Q: What does PBE give for IrMoO4 [Cmmm] (15 GPa) (remark: not the ground state)?
A: The calculated E_gap is 0.0 eV.

Q: What does PW91 give for Li4AsH [I41/a] (under uniaxial strain of -1.5% in the [001] direction)?
A: The calculated E_gap is 1.0 eV.